With HISS, we obtain for NiAs-type magnesium telluride a computed widest gap near the Fermi level of 1.780 eV and a computed gap between filled and empty levels of 1.780 eV. In experiments on MgTe (phase not stated), the band gap is 3.49 eV.